DFT results

trigonal Nb<sub>2</sub>CuS<sub>4</sub> (P3m1, trigonal) was studied in r²SCAN+rVV10, where its volume equals 17.8 Å³/atom.
Within diffusion Monte Carlo on cohesion (with LDA's fixed nodes), hexagonal magnesium boron nitride is found to have a cohesive energy by diffusion Monte Carlo of 4.652 eV per atom.
rhombohedral BiAlCdTe(10-14) (R3m, rhombohedral) was studied in r²SCAN+rVV10, where its surface energy equals 0.58 J/m2.
Within r²SCAN+rVV10, In2Te (P-3m1) is found to have a volume of 30.1 Å³/atom.
Within r²SCAN+U, monoclinic MnAsO<sub>4</sub> (manganese(III) arsenate) (P2<sub>1</sub>/c, monoclinic) is found to have a largest atomic moment of 3.32 μB, a magnetisation of 0.65 T and a lead of parallel spins over the best other order of 3 meV per magnetic atom.
YTa3N6 (P21/m) was studied in DFT-r2SCAN, where its calculated least direct gap equals 0.84 eV and its calculated band gap with spin-orbit coupling equals 0.82 eV.
tetragonal IrZr<sub>2</sub>(112) (I4/mcm, tetragonal) was studied in DFT-r2SCAN, where its surface energy equals 2.02 J/m2.
trigonal LiSbTeO<sub>6</sub> (P-31c, trigonal) was studied in DFT-r2SCAN, where its magnetic moment equals 0.00 μB/atom.
GaTi<sub>3</sub>C<sub>2</sub> MAX phase(20-21) was studied in DFT-r2SCAN, where its surface energy equals 2.23 J/m2.
triclinic Al<sub>12</sub>Fe<sub>7</sub> (P-1, triclinic) was studied in DFT-r2SCAN, where its largest atomic moment equals 2.40 μB, its magnetisation equals 0.00 T, its size of the spin polarisation at Fermi level equals 0.00 % and its lead of parallel spins over the best other order equals -7 meV per magnetic atom.
Within the RPA on formation and cohesion (on r²SCAN's orbitals), sulvanite-type copper tantalum telluride is found to have a cohesive energy by the RPA of 3.68 eV per atom and a formation energy by the RPA of -0.337 eV per atom.
cubic OsReTa<sub>2</sub> (Fm-3m, cubic) was studied in DFT-r2SCAN, where its volume equals 16.0 Å³/atom.